Computed values

LDA run on MgZnO2 (space group P-4m2), -2% biaxial strain in the (001) plane finished: lowest optical phonon frequency at Γ (imaginary shown as negative) = 173.6 1/cm, mean high-frequency relative permittivity = 3.694, orientationally averaged refractive index in the long-wavelength limit = 1.922, refractive index difference ne − no = -0.034
PET-MAD-S 1.6 (machine-learned potential) run on AlBP2 (space group P3m1, no. 156) finished: lowest optical phonon frequency at Γ (imaginary shown as negative) = 141.0 1/cm
GFN1-xTB (tight binding) run on ordered Si0.125Ge0.875 (space group P-43m, no. 215), (110) biaxial strain, ε = -2% finished: lowest optical phonon frequency at Γ (imaginary shown as negative) = 53.55 1/cm
MACE-MPA-0 (machine-learned potential) run on MoCd6 (space group Fm-3m, no. 225) finished: lowest optical phonon frequency at Γ (imaginary shown as negative) = 43.92 1/cm
GGA-PBEsol run on Li2ClBr (space group P3m1), +2% biaxial strain in the (0001) plane finished: lowest optical phonon frequency at Γ (imaginary shown as negative) = 62.84 1/cm, mean high-frequency relative permittivity = 2.685
r²SCAN run on MoRu (space group P-6m2, no. 187) finished: lowest optical phonon frequency at Γ (imaginary shown as negative) = 131.1 1/cm
GGA-PBEsol run on NaYAsBr (space group P4/mmm, no. 123), (001) biaxial strain, ε = -3% finished: lowest optical phonon frequency at Γ (imaginary shown as negative) = 63.98 1/cm
GGA-PBEsol run on Ge (space group Cmcm, no. 63) finished: lowest optical phonon frequency at Γ (imaginary shown as negative) = 30.56 1/cm
SevenNet-l3i5+D3(BJ) (machine-learned potential) run on ordered Mg0.8Hg0.2O (space group Immm, no. 71) finished: lowest optical phonon frequency at Γ (imaginary shown as negative) = -79.66 1/cm
GGA-PBE run on GaAlAsSb (space group Pmm2) finished: lowest optical phonon frequency at Γ (imaginary shown as negative) = 65.34 1/cm
PET-OMat-S (machine-learned potential) run on YGa3N4 (space group P3m1) finished: lowest optical phonon frequency at Γ (imaginary shown as negative) = 62.59 1/cm
GGA-PBEsol run on LaLi2Al3 (space group P6/mmm) finished: lowest optical phonon frequency at Γ (imaginary shown as negative) = 112.0 1/cm
PET-MAD-S 1.6+D3(BJ) (machine-learned potential) run on Si3As4 (space group P31c, no. 159), (0001) biaxial strain, ε = -2.4% finished: lowest optical phonon frequency at Γ (imaginary shown as negative) = 58.61 1/cm
MACE-MPA-0 (machine-learned potential) run on AgCu3Co2Bi2 (space group R3m, no. 160) finished: lowest optical phonon frequency at Γ (imaginary shown as negative) = 43.43 1/cm
MACE-MPA-0 (machine-learned potential) run on Sn2ZrTiO6 (space group Amm2) finished: lowest optical phonon frequency at Γ (imaginary shown as negative) = -83.26 1/cm
MACE-MPA-0 (machine-learned potential) run on TiTaSi (space group Pnma) finished: lowest optical phonon frequency at Γ (imaginary shown as negative) = 93.72 1/cm
GGA-PBE run on Mo3InTe3 (space group P63/m, no. 176), uniaxial strain ε = +1% along [11-20] finished: lowest optical phonon frequency at Γ (imaginary shown as negative) = 27.18 1/cm
GGA-PBEsol run on half-Heusler TiPtSn (space group F-43m, no. 216), (001) biaxial strain, ε = -3% finished: lowest optical phonon frequency at Γ (imaginary shown as negative) = 187.3 1/cm, mean high-frequency relative permittivity = 19.97, orientationally averaged refractive index in the long-wavelength limit = 4.469
PET-MAD-S 1.6 (machine-learned potential) run on Al2PAs (space group R3m) finished: lowest optical phonon frequency at Γ (imaginary shown as negative) = 91.30 1/cm
GGA-PBE run on 2H-Si0.5Ge0.5, uniaxially strained by +2% along [1-100], zero transverse strain finished: lowest optical phonon frequency at Γ (imaginary shown as negative) = 68.14 1/cm
PET-OMat-S (machine-learned potential) run on ordered Cs0.5K0.5Br (space group P-3m1, no. 164), (0001) plane strained biaxially by +1.5%, remaining dimensions unchanged finished: lowest optical phonon frequency at Γ (imaginary shown as negative) = 44.03 1/cm
r2SCAN+D3(BJ) run on ordered AlSe0.75S0.25 (space group P3m1, no. 156) finished: lowest optical phonon frequency at Γ (imaginary shown as negative) = 20.94 1/cm
LDA run on TiHf2Si6 (space group C222, no. 21) finished: lowest optical phonon frequency at Γ (imaginary shown as negative) = 108.6 1/cm
GGA-PBEsol run on NaZnAs (space group P4/nmm, no. 129) finished: lowest optical phonon frequency at Γ (imaginary shown as negative) = 58.27 1/cm